Computed values

DFT (r2SCAN) gives cubic V₆NiSi (#200) a unscreened plasma energy of free electrons of 3.19 eV, a lowest plasmon of 19.44 eV, a plasmonic quality −ε1/ε2 at 633 nm of 0.33, a sunlight absorbed by an opaque piece of 33 %, a daylight through a 10 nm film of 15 % and a mean interband ε2 from 800 to 2500 nm of 65. DFT (r2SCAN) gives tetragonal NbMo₈ (#139) a unscreened plasma energy of free electrons of 7.49 eV, a least unscreened plasma energy over polarisations of 7.36 eV, a lowest plasmon of 11.14 eV, a plasmonic quality −ε1/ε2 at 633 nm of 0.04, a sunlight absorbed by an opaque piece of 33 % and a daylight through a 10 nm film of 14 %. DFT (r2SCAN) predicts that monoclinic La₄Mg₃Ir₂ (#10) has a unscreened plasma energy of free electrons of 2.77 eV, a least unscreened plasma energy over polarisations of 2.06 eV, a lowest plasmon of 11.92 eV, a plasmonic quality −ε1/ε2 at 633 nm of 0.17, a sunlight absorbed by an opaque piece of 41 % and a daylight through a 10 nm film of 28 %. DFT (r2SCAN) predicts that La5Ir3In2 (I213) has a unscreened plasma energy of free electrons of 1.68 eV, a lowest plasmon of 11.63 eV, a sunlight absorbed by an opaque piece of 49 %, a daylight through a 10 nm film of 27 % and a mean interband ε2 from 800 to 2500 nm of 30. DFT (r2SCAN) predicts that cubic HfVFe₄ (#216) has a unscreened plasma energy of free electrons of 3.71 eV, a lowest plasmon of 9.51 eV, a plasmonic quality −ε1/ε2 at 633 nm of 0.12, a sunlight absorbed by an opaque piece of 39 %, a daylight through a 10 nm film of 16 % and a mean interband ε2 from 800 to 2500 nm of 42. DFT (r2SCAN) predicts that tetragonal Mn₂Co₂RhPtAl₂ (#115) has a unscreened plasma energy of free electrons of 3.90 eV, a lowest plasmon of 17.83 eV, a sunlight absorbed by an opaque piece of 50 %, a daylight through a 10 nm film of 23 %, a width of hyperbolic range of 0.00 eV and a mean interband ε2 from 800 to 2500 nm of 18. DFT (r2SCAN) predicts that tetragonal Zr₅TaSi₄ (#83) has a unscreened plasma energy of free electrons of 3.68 eV, a lowest plasmon of 18.25 eV, a sunlight absorbed by an opaque piece of 47 %, a daylight through a 10 nm film of 26 %, a width of hyperbolic range of 0.00 eV and a mean interband ε2 from 800 to 2500 nm of 28. DFT (r2SCAN) predicts that monoclinic Ni₄PdSe₈ (#12) has a unscreened plasma energy of free electrons of 2.97 eV, a least unscreened plasma energy over polarisations of 2.72 eV, a lowest plasmon of 20.21 eV, a plasmonic quality −ε1/ε2 at 633 nm of 0.45, a sunlight absorbed by an opaque piece of 40 % and a daylight through a 10 nm film of 30 %. DFT (r2SCAN) gives orthorhombic BaAg₅Al₂ (#71) a unscreened plasma energy of free electrons of 5.10 eV, a least unscreened plasma energy over polarisations of 3.68 eV, a lowest plasmon of 8.06 eV, a plasmonic quality −ε1/ε2 at 633 nm of 1.5, a sunlight absorbed by an opaque piece of 25 % and a daylight through a 10 nm film of 40 %. DFT (r2SCAN) gives MnP-type RhGe a unscreened plasma energy of free electrons of 4.15 eV, a least unscreened plasma energy over polarisations of 2.49 eV, a lowest plasmon of 20.45 eV, a sunlight absorbed by an opaque piece of 51 %, a daylight through a 10 nm film of 21 % and a width of hyperbolic range of 0.26 eV. DFT (r2SCAN) gives orthorhombic Y₂Au₂Sn₃ (#63) a unscreened plasma energy of free electrons of 2.96 eV, a least unscreened plasma energy over polarisations of 2.38 eV, a lowest plasmon of 13.05 eV, a plasmonic quality −ε1/ε2 at 633 nm of 0.33, a sunlight absorbed by an opaque piece of 38 % and a daylight through a 10 nm film of 20 %. DFT (r2SCAN) predicts that hexagonal Pd₆ZnSb₂ (#189) has a unscreened plasma energy of free electrons of 4.33 eV, a least unscreened plasma energy over polarisations of 4.22 eV, a plasmonic quality −ε1/ε2 at 633 nm of 0.01, a sunlight absorbed by an opaque piece of 41 %, a daylight through a 10 nm film of 23 % and a width of hyperbolic range of 0.00 eV. DFT (r2SCAN) gives SrCaPdAu (Amm2) a unscreened plasma energy of free electrons of 3.99 eV, a least unscreened plasma energy over polarisations of 3.34 eV, a lowest plasmon of 8.24 eV, a plasmonic quality −ε1/ε2 at 633 nm of 0.33, a sunlight absorbed by an opaque piece of 46 % and a daylight through a 10 nm film of 36 %. DFT (r2SCAN) predicts that cubic MnIrZn₂ (#225) has a unscreened plasma energy of free electrons of 4.79 eV, a lowest plasmon of 14.59 eV, a sunlight absorbed by an opaque piece of 40 %, a daylight through a 10 nm film of 21 % and a mean interband ε2 from 800 to 2500 nm of 29. DFT (r2SCAN) predicts that orthorhombic ZrNiRhPd (#47) has a unscreened plasma energy of free electrons of 4.27 eV, a least unscreened plasma energy over polarisations of 4.01 eV, a lowest plasmon of 9.24 eV, a sunlight absorbed by an opaque piece of 44 %, a daylight through a 10 nm film of 9 % and a width of hyperbolic range of 0.00 eV. DFT (r2SCAN) predicts that monoclinic Fe₂Ni₃ (#12) has a unscreened plasma energy of free electrons of 6.36 eV, a least unscreened plasma energy over polarisations of 6.21 eV, a lowest plasmon of 11.79 eV, a plasmonic quality −ε1/ε2 at 633 nm of 0.19, a sunlight absorbed by an opaque piece of 33 % and a daylight through a 10 nm film of 17 %.